Task: estimate the SevenNet-l3i5 (machine-learned potential) result for Ni<sub>3</sub>PdSi<sub>4</sub> (No. 6).
Answer: Hill-averaged shear modulus G<sub>H</sub> 43.38 GPa, modulus of elasticity (Hill average) 119.5 GPa, Voigt-Reuss-Hill Poisson ratio ν<sub>VRH</sub> 0.378, isotropic aggregate V<sub>P</sub> 5.892 km s⁻¹, polycrystalline shear wave velocity 2.612 km s⁻¹ and elastic Debye temperature θ<sub>D</sub> 374.3 K